Within PBEsol, Ge2Si3Sn (space group I-4m2, #119) (remark: without LO-TO splitting) is found to have a highest zone-center phonon of 449 cm-1. CdHg4Se2Te3 (space group Imm2, #44) was studied in Stillinger-Weber (force field) (remark: without LO-TO splitting), where its highest zone-center phonon equals 229 cm-1.